- monoclinic La$_6$As$_2$P$_3$Se (C2/m, no. 12): r2SCAN+rVV10 bandwidth of hyperbolic dispersion 0.00 eV, avg. Im ε$_{inter}$ for λ from 800 to 2500 nm 1.1
- YRhZn3 (P21/m): r²SCAN bandwidth of hyperbolic dispersion 0.00 eV, avg. Im ε$_{inter}$ for λ from 800 to 2500 nm 40
- tetragonal YSc$_2$Al$_3$ (P4/mmm, no. 123): r²SCAN bandwidth of hyperbolic dispersion 0.00 eV, avg. Im ε$_{inter}$ for λ from 800 to 2500 nm 24
- orthorhombic CuAuZn$_2$ (Pmmn, no. 59): r²SCAN bandwidth of hyperbolic dispersion 0.00 eV, avg. Im ε$_{inter}$ for λ from 800 to 2500 nm 20
- tetragonal LaRu$_2$Sb$_2$ (P4/nmm, no. 129): r²SCAN bandwidth of hyperbolic dispersion 0.00 eV, avg. Im ε$_{inter}$ for λ from 800 to 2500 nm 30
- orthorhombic Sr$_2$Cu$_5$Ga$_4$ (Fmmm, no. 69): r²SCAN bandwidth of hyperbolic dispersion 0.00 eV, avg. Im ε$_{inter}$ for λ from 800 to 2500 nm 34
- Ca2Au3In4 (Pnma): r²SCAN bandwidth of hyperbolic dispersion 0.00 eV, avg. Im ε$_{inter}$ for λ from 800 to 2500 nm 46
- tetragonal Y$_2$MgIn (P4/mmm, no. 123): r²SCAN bandwidth of hyperbolic dispersion 0.07 eV, avg. Im ε$_{inter}$ for λ from 800 to 2500 nm 25
- Mg8PtAg2 (C2/m): r²SCAN bandwidth of hyperbolic dispersion 0.00 eV, avg. Im ε$_{inter}$ for λ from 800 to 2500 nm 40
- hexagonal Mg$_3$Ni$_2$PdIn$_3$ (P$\bar{6}$2m, no. 189): r²SCAN bandwidth of hyperbolic dispersion 0.00 eV, avg. Im ε$_{inter}$ for λ from 800 to 2500 nm 45
- tetragonal Ca$_2$MgAuN (P4/mmm, no. 123): r²SCAN bandwidth of hyperbolic dispersion 0.00 eV, avg. Im ε$_{inter}$ for λ from 800 to 2500 nm 16
- BaSr2Mg2Ga2 (R-3m): r²SCAN bandwidth of hyperbolic dispersion 0.00 eV, avg. Im ε$_{inter}$ for λ from 800 to 2500 nm 23
- AgZnAl2 (R-3m): r²SCAN bandwidth of hyperbolic dispersion 0.00 eV, avg. Im ε$_{inter}$ for λ from 800 to 2500 nm 66
- tetragonal Y$_2$HfRh$_5$Ga$_2$ (P4/mbm, no. 127): r²SCAN bandwidth of hyperbolic dispersion 0.00 eV, avg. Im ε$_{inter}$ for λ from 800 to 2500 nm 35
- monoclinic Mg$_4$Pt$_2$In$_5$ (P2/m, no. 10): r²SCAN bandwidth of hyperbolic dispersion 0.00 eV, avg. Im ε$_{inter}$ for λ from 800 to 2500 nm 70
- hexagonal BaMgAg (P$\bar{6}$2m, no. 189): r²SCAN bandwidth of hyperbolic dispersion 0.00 eV, avg. Im ε$_{inter}$ for λ from 800 to 2500 nm 34
- tetragonal BaPt$_2$In$_2$ (I4/mmm, no. 139): r²SCAN bandwidth of hyperbolic dispersion 0.00 eV, avg. Im ε$_{inter}$ for λ from 800 to 2500 nm 34
- tetragonal Au$_6$InSn (I4/mmm, no. 139): r²SCAN bandwidth of hyperbolic dispersion 0.00 eV, avg. Im ε$_{inter}$ for λ from 800 to 2500 nm 33
- tetragonal CaAg$_2$Zn$_4$ (I4/mmm, no. 139): r²SCAN bandwidth of hyperbolic dispersion 0.00 eV, avg. Im ε$_{inter}$ for λ from 800 to 2500 nm 44
- YNi3Si (P4mm): r²SCAN bandwidth of hyperbolic dispersion 0.00 eV, avg. Im ε$_{inter}$ for λ from 800 to 2500 nm 45
- orthorhombic Sc$_6$IrAu$_5$ (Cmmm, no. 65): r²SCAN bandwidth of hyperbolic dispersion 0.00 eV, avg. Im ε$_{inter}$ for λ from 800 to 2500 nm 18
- tetragonal LaInSn$_6$ (P4/mmm, no. 123): r²SCAN bandwidth of hyperbolic dispersion 0.00 eV, avg. Im ε$_{inter}$ for λ from 800 to 2500 nm 82
- monoclinic Ba$_2$Sr$_2$PdAu$_2$ (C2/m, no. 12): r²SCAN bandwidth of hyperbolic dispersion 0.00 eV, avg. Im ε$_{inter}$ for λ from 800 to 2500 nm 24
- ScTiAg (Cmcm): r²SCAN bandwidth of hyperbolic dispersion 0.00 eV, avg. Im ε$_{inter}$ for λ from 800 to 2500 nm 39